Computed values

CCHCHO adsorbed on the Ru(0001) surface / r2SCAN+rVV10//rev-vdW-DF2 (remark: the same calculation in rev-vdW-DF2 missed its lab check) / formation energy (against CH4(g), H2O(g) and H2(g)): 2.95 eV
SiHN(CH3)2 adsorbed on Ni/Si-terminated NiSi(111) / rev-vdW-DF2 (remark: this method missed its lab check) / formation energy (against CH4(g), NH3(g), SiH4(g) and H2(g)): 0.02 eV
cyclo[CH2CH2CHCHCH]* on Al-terminated θ-CuAl2(001) / rev-vdW-DF2 (remark: this method missed its lab check) / formation energy (against CH4(g) and H2(g)): 4.03 eV
CH3NHCH2CH2 adsorbed on Ni(111) / optB88-vdW//rev-vdW-DF2 (remark: the same calculation in rev-vdW-DF2 missed its lab check) / formation energy (against CH4(g), NH3(g) and H2(g)): 1.76 eV
interstitial O in non-crystalline InGaZnO4, at a site where it rests at charge 0 as a peroxide ion, with O bonded to Ga at 2.05 Å, and O bonded to In at 2.15 Å, In at 2.21 Å, In at 2.65 Å, Fermi level at the conduction band minimum, against ½O2 / HSE06 (relaxed in HSE06) (remark: a learned potential made the glass; not checked against measurements, and a related check on crystals missed; one site in one model) / formation energy (charge 0): 1.03 eV / formation energy (charge -1): 0.57 eV / formation energy (charge -2): -0.48 eV
SiHCl2 adsorbed on the Rh(111) surface / r2SCAN+rVV10//rev-vdW-DF2 (remark: the same calculation in rev-vdW-DF2 missed its lab check; the slab's lower magnetic state isn't used) / formation energy (against HCl(g), SiH4(g) and H2(g)): -3.73 eV
CH2C(O)O adsorbed on Ir(211) / RPBE//rev-vdW-DF2 (remark: the same calculation in rev-vdW-DF2 missed its lab check) / formation energy (against CH4(g), H2O(g) and H2(g)): 3.16 eV
iPr-amd adsorbed on Si-terminated CoSi2(111), iPr-amd: N,N'-diisopropylacetamidinate / rev-vdW-DF2 (remark: this method missed its lab check) / formation energy (against CH4(g), NH3(g) and H2(g)): 5.25 eV
oxygen interstitial (O_i) in amorphous In-Ga oxide with In:Ga = 3:1, at a site where it rests at charge 0 as a peroxide ion, with O bonded to In at 2.16 Å, In at 2.25 Å, In at 2.45 Å, and O bonded to Ga at 2.01 Å, In at 2.10 Å, Fermi level at the conduction band minimum, against ½O2 / HISS (remark: a learned potential made the glass; not checked against measurements, and a related check on crystals missed; a single hole may be bound too weakly; one site in one model; a lower form of another sort isn't counted) / formation energy (charge -1): 0.64 eV
N on O's site in amorphous In-Ga-Zn oxide (In:Ga:Zn = 1:1:2), at an O site originally bonded to Zn at 1.97 Å, Zn at 2.07 Å, In at 2.13 Å, In at 2.29 Å, Fermi level at the conduction band minimum, against ½N2 and ½O2 / DFT (r2SCAN) (remark: a learned potential made the glass; not checked against measurements, and a related check on crystals missed; a single hole may be bound too weakly; one site in one model) / formation energy (charge 0): 4.74 eV
SiHF2 adsorbed on the Mo(110) surface / optB88-vdW//rev-vdW-DF2 (remark: the same calculation in rev-vdW-DF2 missed its lab check) / formation energy (against HF(g), SiH4(g) and H2(g)): -4.13 eV
CHCCHC adsorbed on Co(0001) / rev-vdW-DF2 (remark: this method missed its lab check) / formation energy (against CH4(g) and H2(g)): 4.60 eV